Computed values

BiSbTe₃ in R3m
functional: HISS+SOC
theoretical VBM–CBM gap: 0.15 eV

Pt₃TiS₃Se₅ in P3m1
functional: rVV10
ΔEf: -0.56 eV/atom

intermetallic Rh₂CoSn in I4/mmm
functional: PBEsol
theoretical VBM–CBM gap: 0.00 eV

LaAlSe2 in Cm, at 1.5 GPa
functional: HSE06
cell parameter a: 8.333 Å
b: 8.390 Å
c-axis lattice parameter: 5.905 Å
density: 5.572 g/cm^3
average nearest-neighbor distance: 2.615 Å
shortest Al nearest-neighbour distance: 2.419 Å

intermetallic AgCu₇ in Fm-3m
functional: EAM (force field)
volume: 12.7 A^3/atom

As2Te5 in C2/m, +2% biaxial strain in the (100) plane
functional: r2SCAN+D3(BJ)
density of states N(E) averaged over approximately EF ± 0.2 eV: 0.116 states/eV per atom

Tl₂CaSe₂O₈ in R-3m
functional: MS0
volume: 16.2 A^3/atom

ScBi₃Fe₂O₉ (scandium bismuth iron oxide) in C2/m
functional: r²SCAN
density of states N(E) averaged over approximately EF ± 0.4 eV: 0.335 states/eV per atom
DOS spin polarization near EF: -39.37 %
maximum atom-resolved spin moment: 3.462 μB

NaCaLuH₆ (sodium calcium lutetium hydride) in P-6, +1.6% biaxial strain in the (11-20) plane, other dimensions held
functional: r²SCAN
CBM effective mass: 1.04 m_e

intermetallic Mg₃IrAu₂ in P4/mmm
functional: PBEsol
bulk elastic modulus: 110 GPa

C6H10O6 in C2, at 6 GPa
functional: PBEsol+D3
remark: doubtful
CBM effective mass: 6.05 m_e

Co₂CrGe Heusler alloy, -1.5% biaxial strain in the (110) plane
functional: PBEsol
density: 9.060 g/cm^3
average nearest-neighbor distance: 2.413 Å
shortest Co nearest-neighbour distance: 2.412 Å
maximum first-shell bond length around cobalt: 2.458 Å
perpendicular strain ε⊥ along the (110) normal: 1.157 %